Crystal, Space group, Theory, ωp [eV], Root mean square (RMS) electron velocity on the Fermi surface [×10⁵ m/s], Resistivity–mean free path product (ρλ) [×10⁻¹⁶ Ω m²], Minimum plasma frequency [eV], Drude plasma energy (maximum over directions) [eV], Best-axis ρλ [×10⁻¹⁶ Ω m²]
Mn2VTi3, "P4/mmm, #123", r²SCAN, 3.60, 2.67, 11.1, 2.26, 4.11, 8.58